Simulation summary

a free-standing (001) film of 6 cation layers cut from polar orthorhombic (Pca21) HfO2, polar axis c, with 1 × (O replaced by NH) on each face per 26 Å² cell, faces named by its polarization as cut | r2SCAN+rVV10 (remark: not checked against measurements; the film left that phase as it relaxed, and what it became depends on the search) | (d_1,2 − d$_{bulk}$)/d$_{bulk}$ for cation planes numbered from the +P face: 3.9 % | (d_2,3 − d$_{bulk}$)/d$_{bulk}$ for cation planes numbered from the +P face: 4.6 % | (d_3,4 − d$_{bulk}$)/d$_{bulk}$ for cation planes numbered from the +P face: 4.4 % | (d_4,5 − d$_{bulk}$)/d$_{bulk}$ for cation planes numbered from the +P face: 4.6 % | (d_5,6 − d$_{bulk}$)/d$_{bulk}$ for cation planes numbered from the +P face: 3.9 %
free-standing (011) slab of monoclinic (P21/c) ZrO$_{2}$ with 8 cation layers, double-sided HF adsorption, 1 per side per 38 Å² cell | r2SCAN+rVV10 (remark: not checked against measurements) | interlayer relaxation between cation layers 1 and 2 relative to the bulk (numbered from the surface, averaged over both faces): -8.0 % | interlayer relaxation between cation layers 2 and 3 relative to the bulk (numbered from the surface, averaged over both faces): 2.8 % | interlayer relaxation between cation layers 3 and 4 relative to the bulk (numbered from the surface, averaged over both faces): -1.2 % | interlayer relaxation between cation layers 4 and 5 relative to the bulk (numbered from the surface, averaged over both faces): 0.9 %
free-standing (100) slab of monoclinic (P21/c) Hf$_{0.5}$Zr$_{0.5}$O$_{2}$ with 7 cation layers, clean surfaces, Hf and Zr occupying alternate lattice planes | r2SCAN+rVV10 (remark: this method missed its lab check) | (d_1,2 − d$_{bulk}$)/d$_{bulk}$ for cation planes numbered from the face with higher E$_{vac}$: -2.2 % | (d_2,3 − d$_{bulk}$)/d$_{bulk}$ for cation planes numbered from the face with higher E$_{vac}$: 0.2 % | (d_3,4 − d$_{bulk}$)/d$_{bulk}$ for cation planes numbered from the face with higher E$_{vac}$: -0.2 % | (d_4,5 − d$_{bulk}$)/d$_{bulk}$ for cation planes numbered from the face with higher E$_{vac}$: 0.0 % | (d_5,6 − d$_{bulk}$)/d$_{bulk}$ for cation planes numbered from the face with higher E$_{vac}$: -1.4 % | (d_6,7 − d$_{bulk}$)/d$_{bulk}$ for cation planes numbered from the face with higher E$_{vac}$: -2.0 %